Simulation summary

r²SCAN+rVV10 predicts that Sn2Na3GeP3 (P31m) has a calculated electronic band gap of 0.75 eV.
r²SCAN gives Ti9Hf2AsO24 (P2) a calculated electronic band gap of 1.32 eV.